{"formula": "random substitutional Cu0.833Al0.167 alloy with the fcc structure", "xc": "r²SCAN", "average Bader charge of Cu [e]": -0.30, "average Bader charge of Al [e]": 1.51}
{"formula": "random substitutional Ag0.75Cu0.25 alloy with the fcc structure", "xc": "r²SCAN", "average Bader charge of Cu [e]": 0.10, "average Bader charge of Ag [e]": -0.03}
{"formula": "random substitutional Cu0.917Si0.083 alloy with the fcc structure", "xc": "r²SCAN", "average Bader charge of Cu [e]": -0.01, "average Bader charge of Si [e]": 0.09}